At the HSE06 level, interstitial Au in α-Al2O3 [R-3c] (charge 0, spin 1/2, about C1 symmetry, nucleus: Al with 5 O at 1.77 to 2.10 Å, 2.41 Å from the atom with the most spin) (remark: this charge is never the stable one; the isotropic part lacks core polarization) shows an isotropic ²⁷Al hyperfine coupling a of 89.2 MHz and an axial ²⁷Al hyperfine coupling b (A∥ = a + 2b) of 5.38 MHz. At the r2SCAN on HSE06 geometries level, a B substitutional on Al paired with an O substitutional on N in wurtzite aluminum nitride [P6_3mc] (charge 0, spin 1/2, about Cs symmetry, nucleus: Al with 4 N at 1.87 to 1.90 Å, 4.82 Å from the atom with the most spin, mean of 2 alike) (remark: the isotropic part lacks core polarization) shows an isotropic ²⁷Al hyperfine coupling a of 16.9 MHz and an axial ²⁷Al hyperfine coupling b (A∥ = a + 2b) of 0.87 MHz.